DFT results

When LuRhSn (P-62m) (element: Sn) is calculated with a learned potential, harmonic, on a structure that the potential relaxed and DFT didn't, the lowest zone-center optical phonon frequency (MLIP, imaginary shown as negative) is 80 cm⁻¹, the highest zone-centre mode wavenumber from an ML force field neglecting LO/TO splitting is 191 cm⁻¹, the phonon ω_min over cell-doubling q (ML potential, < 0 if imaginary) is -46 cm⁻¹, the MLIP minimum phonon frequency ω_min (negative if imaginary, otherwise 0) is -46 cm⁻¹ and the highest phonon wavenumber calculated with a machine-learning force field is 208 cm⁻¹.
When CsRbPd2Te4 (R-3m) is calculated with r²SCAN+rVV10, the largest atom-resolved magnetic moment is 0.31 μB, the Js is 0.00 T, the absolute DOS spin polarization at EF is 0.0 % and the energetic preference for ferromagnetism over the lowest-lying alternative ordering is -4 meV per magnetic atom.
We ran HSE06 on Ag1 Cl6 Rb2 Sb1 (I4/m, no. 87) and found that its calculated energy band gap is 2.5 eV.
We ran r2SCAN on N1 S1 Zr2 (P63/mmc, no. 194) and found that its net magnetization is 0.0 μB per atom.